First-principles data

r2SCAN+rVV10 gives AlN(0001) with 1.0 × 10¹⁴ HF/cm² adsorbed on an initial termination of 75% Al–OH and 25% Al–H<sub>2</sub>O (A = 1.00 nm² per surface cell) (remark: a rebuilt layer, which a real surface needn't reach; from a provisional projection; the polar slab has an unscreened field; the starting surface has a lower form) a ⟨ICOHP⟩ of H–N bonds, added H bound to 1 N of -9.53 eV and an average H–N ICOBI of added H atoms coordinated to 1 N of 0.86.
r2SCAN+rVV10 gives GaN(10-10), with one F on each top Ga and one H on each top N, after adsorbing 8.1 HF per nm² (0.99 nm² cell) (remark: a rebuilt layer, which a real surface needn't reach; from a provisional projection) a ⟨ICOHP⟩ of H–N bonds, added H bound to 1 N of -9.40 eV and an average H–N ICOBI of added H atoms coordinated to 1 N of 0.84.